Si7C [Pmm2] | r2SCAN | lattice constant a: 3.635 Å | lattice constant b: 7.352 Å | lattice constant c: 5.170 Å | density: 2.507 g/cm³ | mean distance to the nearest neighbour: 2.137 Å | shortest distance from Si to its first shell of neighbours: 1.936 Å
ordered Sc0.5In0.25Al0.25N [Cmmm], biaxial ε_∥ = -2%, (100) plane | r2SCAN | lattice constant a: 6.363 Å | lattice constant b: 8.753 Å | lattice constant c: 3.067 Å | density: 5.595 g/cm³ | mean distance to the nearest neighbour: 2.144 Å | shortest distance from Sc to its first shell of neighbours: 2.195 Å
RuPtNiAl3 [P4mm] | r2SCAN | lattice constant a: 3.031 Å | lattice constant c: 8.572 Å | density: 9.186 g/cm³ | mean distance to the nearest neighbour: 2.544 Å | mean distance from Pt to its 14 nearest neighbours: 2.787 Å
Pt3Pd3Ge2Si [P-6] | r2SCAN | lattice constant a: 6.509 Å | lattice constant c: 3.701 Å | density: 13.18 g/cm³ | mean distance to the nearest neighbour: 2.481 Å
BiSO3F [P21/m] | PBEsol | lattice constant a: 4.553 Å | lattice constant b: 7.100 Å | lattice constant c: 6.504 Å | density: 4.893 g/cm³ | mean distance to the nearest neighbour: 1.769 Å | β of the conventional cell: 95.93 °
PtSe2 [R-3m] | rVV10 | lattice constant a: 3.773 Å | lattice constant c: 17.13 Å | density: 8.325 g/cm³ | mean distance to the nearest neighbour: 2.562 Å [lab value: PtSe2 (P-3m1): density = 9.53 g/cm³]
Ag4SnSb [P4/mmm], +1% biaxial strain in the (110) plane | r2SCAN | lattice constant a: 3.775 Å | lattice constant c: 8.630 Å | density: 9.075 g/cm³ | mean distance to the nearest neighbour: 2.865 Å | shortest distance from Sn to its first shell of neighbours: 2.855 Å | longest distance from Sn to its first shell of neighbours: 3.060 Å
potassium fluoride (KF) [Fm-3m] | HSE06 | lattice constant a: 5.377 Å | density: 2.482 g/cm³ | mean distance to the nearest neighbour: 2.689 Å | shortest distance from F to its first shell of neighbours: 2.689 Å | longest distance from F to its first shell of neighbours: 2.689 Å [lab value: a = 5.33 Å, density = 2.48 g/cm³ (NaCl type, 293 K)]
ordered Cd0.25Zn0.75Se0.75Te0.25 [R3m] | HSE06 | lattice constant a: 8.388 Å | lattice constant c: 10.23 Å | density: 5.377 g/cm³ | mean distance to the nearest neighbour: 2.531 Å
ordered Hg0.25Zn0.75Se0.25Te0.75 [Pmm2] | HSE06 | lattice constant a: 4.337 Å | lattice constant b: 8.715 Å | lattice constant c: 6.110 Å | density: 6.173 g/cm³ | mean distance to the nearest neighbour: 2.607 Å | shortest distance from Te to its first shell of neighbours: 2.653 Å
Ti2Ge5C7 [R3m], biaxial ε_∥ = +2.4%, (0001) plane | r2SCAN | lattice constant a: 3.338 Å | lattice constant c: 55.58 Å | density: 5.042 g/cm³ | mean distance to the nearest neighbour: 2.001 Å | shortest distance from C to its first shell of neighbours: 1.963 Å | longest distance from C to its first shell of neighbours: 2.061 Å
Mo3S4SeTe [Cm] | r2SCAN+D3(BJ) | lattice constant a: 13.06 Å | lattice constant b: 3.252 Å | lattice constant c: 9.973 Å | density: 5.839 g/cm³ | mean distance to the nearest neighbour: 2.444 Å | β of the conventional cell: 123.3 °